DFT results

Q: What does rev-vdW-DF2 give for the MoO<sub>2</sub>(C<sub>2</sub>H<sub>5</sub>)I adsorbate on Mo(110) (remark: this method missed its lab check)?
A: The formation energy relative to Mo(s), CH<sub>4</sub>(g), HI(g), H<sub>2</sub>O(g) and H<sub>2</sub>(g) is -3.65 eV.

Task: estimate the optB88-vdW//rev-vdW-DF2 result for the CHC adsorbate on Ru(10-15) (remark: the same calculation in rev-vdW-DF2 missed its lab check).
Answer: formation energy w.r.t. CH<sub>4</sub>(g) + H<sub>2</sub>(g) 1.40 eV

Q: What does DFT-HSE06 give for O vacancy in a-InGaZnO<sub>4</sub> (quench rate 270 K/ps) (mean over 5 sites with 1 In + 1 Ga + 2 Zn around the O site, Fermi level at the conduction band minimum, against ½O2) (remark: a learned potential made the glass; not checked against measurements; some of its traps are shallow in r2SCAN, and may ionise in a larger cell)?
A: The E^f (q = 0) is 3.85 eV.